{"compound": "Au3In2Sn", "system": "(010) film, about 8 Å thick (on the ordered crystal's own axes), with Bi for the outermost In", "method": "MS-PBEl", "electron work function [eV]": 4.02}
{"compound": "wurtzite cuprous hydride", "system": "(11-20) facet, 5.7 Å thick", "method": "rSCAN", "E_vac − E_VBM [eV]": 4.44}
{"compound": "Zn4AgAu2", "space_group": "R-3m", "method": "DFT-r2SCAN", "unit cell dimension a [Å]": 4.382, "c-axis length [Å]": 20.92, "calculated density [g cm⁻³]": 10.93, "avg. NN distance r_NN [Å]": 2.592, "minimum atomic pair distance r_min [Å]": 2.558}
{"compound": "PtSnS2Te2", "space_group": "P3m1", "system": "Br replacing S (BrS) (site 1 of 2), 1 out of 8", "method": "rVV10", "remark": "doubtful: it relaxed to a cell whose proportions differ from the given one's by over 8%", "electronic density of states near the Fermi level (within about 0.4 eV) [states/eV per atom]": 0.472}
{"compound": "Ir3Se2Te4", "space_group": "C2/m", "system": "(110) facet, 3.9 Å thick", "method": "DFT-r2SCAN", "electron work function [eV]": 4.79}
{"compound": "ScClI2", "space_group": "C2/m", "method": "rVV10", "remark": "without LO-TO splitting", "highest-frequency Γ mode without LO–TO splitting [1/cm]": 291}
{"compound": "CrMoAsP3", "space_group": "Cm", "method": "rMS-RPBEl", "remark": "doubtful: it includes the strain energy of another functional's geometry", "formation energy per atom [eV per atom]": -0.31}
{"compound": "Mn2SCl2", "space_group": "C2/m", "method": "DFT-r2SCAN", "largest single-site spin moment (m_max) [μ_B]": 4.464}
{"compound": "K2LiNiF6", "space_group": "Fm-3m, No. 225", "system": "Rb-on-K substitution, 1/6 substitution", "method": "DFT-r2SCAN", "electronic density of states near the Fermi level (within about 0.4 eV) [states/eV per atom]": 0.143, "spin polarisation in the vicinity of the Fermi level [%]": -31.20, "total spin moment m_s of the cell [μ_B]": 6.298, "largest single-site spin moment (m_max) [μ_B]": 2.155}
{"compound": "MnYLaKO5", "space_group": "Imm2", "method": "SevenNet-0 (machine-learned potential)", "remark": "doubtful: the cell and its end members may not have kept one structure", "energy of mixing ΔE_mix (reference states: KY2MnO5 and KLa2MnO5, both in space group Immm) [meV per atom]": 8.537}
{"compound": "CrBO4", "space_group": "I-4", "system": "(100) facet, 4.6 Å thick", "method": "r2SCAN+rVV10", "net magnetic moment μ [μ_B/atom]": 0.17}
{"compound": "CuPbTe2", "space_group": "P4/nmm", "method": "DFT-HSE06", "electronic density of states near the Fermi level (within about 0.4 eV) [states/eV per atom]": 0.159}
{"compound": "Ir2Y3Mg", "space_group": "P4/mmm", "system": "(110) facet, 9.8 Å thick", "method": "DFT-PBEsol", "electronic density of states near the Fermi level (within about 0.2 eV) [states/eV per atom]": 0.709}
{"compound": "Ir2Rh", "space_group": "P-3m1", "system": "(0001) surface, 6.6 Å film", "method": "TM", "remark": "doubtful: it includes the strain energy of another functional's geometry", "surface energy per unit area [J m⁻²]": 2.90}
{"compound": "ScBaP", "space_group": "P4/nmm", "system": "(100) facet, 10.5 Å thick", "method": "DFT-HSE06", "remark": "doubtful: it includes the strain energy of another functional's geometry", "surface energy per unit area [J m⁻²]": 0.78}
{"compound": "La12AgAl3", "space_group": "P4/mmm", "system": "neutral La vacancy (site 4 of 5), 32-atom cell, from the pure elements", "method": "DFT-HSE06", "remark": "doubtful: it includes the strain energy of another functional's geometry", "ΔE_f [eV]": 0.58}